{"formula": "Pb4Cd2Se5Te", "sg": "P-3m1", "case": "neutral Pb-on-Se antisite (site 1 of 3), 36-atom cell", "xc": "DFT (r2SCAN)", "average outward breathing displacement of the defect's nearest neighbours [Å]": 0.089, "greatest distance moved by any host atom [Å]": 0.198}
{"formula": "hexagonal diamond silicon", "sg": "P6_3/mmc, no. 194", "case": "(10-11) slab, 4.4 Å film with H-terminated surfaces", "xc": "DFT (r2SCAN)", "ionization potential (IP) [eV]": 5.26}